Computed values

When Li1 Ni5 in R32 (ferromagnetic (10-10) planes stacked antiferromagnetically) is calculated with DFT (PBEsol), the volume per atom is 10.3 Å^3/atom. When Ca5 Mg1 in C2/m is calculated with DFT (r2SCAN), the Debye temperature (elastic) is 228.2 K. When Ta5Hf3 in P4/mmm is calculated with DFT (r2SCAN), the density of states within about 0.2 eV of the Fermi energy is 1.373 states/eV per atom. When Ba3 O6 Tl2 in I4/mmm is calculated with DFT (PBEsol), the volume per atom is 18.1 Å^3/atom. When In6 N2 P3 Sb1 in Pm is calculated with DFT-LDA, the volume per atom is 22.6 Å^3/atom. We ran hybrid DFT (HSE06) on Ag1 Al3 Ga3 Sr1 in P4mm (under biaxial strain of -1.5% in the (100) plane) and found that its volume per atom is 20.3 Å^3/atom. When Mg6 Se5 Te1 in C2/m is calculated with DFT (r2SCAN), the lowest zone-center optical phonon frequency (negative if imaginary) is 75.51 cm^-1. We ran PET-OMAD-S (machine-learned potential) on Al1 Cu1 Si1 Te4 in I-4 (-3% (001) biaxial strain, out-of-plane dimension fixed) and found that its E(ε) − E(0) is 11.90 meV/atom and its mean in-plane stress (negative in compression) is -2.402 GPa.